DFT results

Calculations on the aqueous species Cr(C₃H₄N₂)₂(H₂O)₄³⁺ (octahedral, quartet, ligand bound by 2 ring N, protonated at ring N ×2; ligand, in any protonation state: imidazole) with ωB97M-V/SMD//B3LYP-D4 with 12 explicit outer waters yield a total outer-water charge (IAO) of 0.77 e.
With ωB97M-V/SMD//B3LYP-D4 with 12 explicit outer waters, we obtain for [Pt(C₃H₄N₂)₂(H₂O)₂]²⁺ dissolved in water (square planar, singlet, ligand bound by 2 ring N, protonated at ring N ×2; ligand, in any protonation state: pyrazole) a total outer-water charge (IAO) of 0.52 e.
With ωB97M-V/SMD//B3LYP-D4 with 12 explicit outer waters, we obtain for [Mn(C₁₀H₁₂N₂O₈)(H₂O)]²⁻(aq) (pentagonal bipyramidal, sextet, ligand bound by 2 amine N and 4 carboxyl O; ligand, in any protonation state: ethylenediaminetetraacetate) a total outer-water charge (IAO) of -0.72 e.
With ωB97M-V/SMD//B3LYP-D4 with 12 explicit outer waters, we obtain for aqueous [ScF2(OH)(H2O)3] (octahedral, singlet) a total outer-water charge (IAO) of 0.11 e.
With ωB97M-V/SMD//B3LYP-D4 with 12 explicit outer waters, we obtain for [Ru(SO₄)₂(H₂O)₄]²⁻(aq) (octahedral, singlet, ligand bound by 2 sulfuryl O; ligand, in any protonation state: sulfate) a total outer-water charge (IAO) of -0.32 e.
With ωB97M-V/SMD//B3LYP-D4 with 12 explicit outer waters, we obtain for aqueous [Pd(NO3)2(H2O)2] (square planar, singlet, ligand bound by 2 O; ligand, in any protonation state: nitrate) a total outer-water charge (IAO) of 0.25 e.
With ωB97M-V/SMD//B3LYP-D4 with 12 explicit outer waters, we obtain for aqueous [Fe(C6H19N4)(OH)(H2O)2]³⁺ (octahedral, sextet, ligand bound by 3 amine N, protonated at amine N; ligand, in any protonation state: triethylenetetramine) a total outer-water charge (IAO) of 0.44 e.
With ωB97M-V/SMD//B3LYP-D4 with 12 explicit outer waters, we obtain for aqueous-phase [Zn(C₃H₄N₂)₂(OH)(H₂O)]+ (tetrahedral, singlet, ligand bound by 2 ring N, protonated at ring N ×2; ligand, in any protonation state: imidazole) a total outer-water charge (IAO) of 0.08 e.
Calculations on aqueous [Zn(C5H10NO2S)(H2O)3]⁺ (octahedral, singlet, ligand bound by 1 amine N, 1 carboxyl O and 1 thioether S; ligand, in any protonation state: L-methioninate) with ωB97M-V/SMD//B3LYP-D4 with 12 explicit outer waters yield a total outer-water charge (IAO) of 0.20 e.
Calculations on aqueous-phase [Co(C₂H₄NO₂)(OH)(H₂O)₃]+ (octahedral, singlet, ligand bound by 1 amine N and 1 carboxyl O; ligand, in any protonation state: glycinate) with ωB97M-V/SMD//B3LYP-D4 with 12 explicit outer waters yield a total outer-water charge (IAO) of 0.27 e.
With ωB97M-V/SMD//B3LYP-D4 with 12 explicit outer waters, we obtain for aqueous-phase [GaI₂(H₂O)₄]+ (octahedral, singlet) a total outer-water charge (IAO) of 0.52 e.
With ωB97M-V/SMD//B3LYP-D4 with 12 explicit outer waters, we obtain for [Ce(C₂H₄NO₂)(H₂O)₆]²⁺ dissolved in water (dodecahedral, doublet, ligand bound by 1 O on N and 1 carbonyl O, protonated at amide N; ligand, in any protonation state: acetohydroxamate) a total outer-water charge (IAO) of 0.38 e.
With ωB97M-V/SMD//B3LYP-D4 with 12 explicit outer waters, we obtain for [Sn(H₂PO₄)₂(OH)₂(H₂O)₂] (solvent: water) (octahedral, singlet, ligand bound by 2 phosphoryl O, protonated at phosphoryl O ×4; ligand, in any protonation state: phosphate) a total outer-water charge (IAO) of 0.23 e.
Calculations on [Sn(H₃SiO₄)₂(H₂O)₂] (solvent: water) (seesaw, singlet, ligand bound by 2 O, protonated at O ×6; ligand, in any protonation state: silicate) with ωB97M-V/SMD//B3LYP-D4 with 12 explicit outer waters yield a total outer-water charge (IAO) of 0.22 e.
With ωB97M-V/SMD//B3LYP-D4 with 12 explicit outer waters, we obtain for [Zn(H₂PO₄)₃(H₂O)₃]- in aqueous media (octahedral, singlet, ligand bound by 2 phosphoryl O and 1 phosphoryl OH, protonated at coordinated phosphoryl O and phosphoryl O ×5; ligand, in any protonation state: phosphate) a total outer-water charge (IAO) of -0.10 e.